DFT results

At the r2SCAN+rVV10 level, orthorhombic cesium hydroxide in #36 shows a magnetic moment of 0.00 μB per atom. According to r2SCAN+rVV10, SrBe(CO3)2 in C2 has a magnetic moment of 0.00 μB per atom. At the r2SCAN level, MgAl2Ge2 in P-3m1 shows a magnetic moment of 0.00 μB per atom. At the r2SCAN level, hexagonal Pt2SnSb in #187 shows a magnetic moment of 0.00 μB per atom.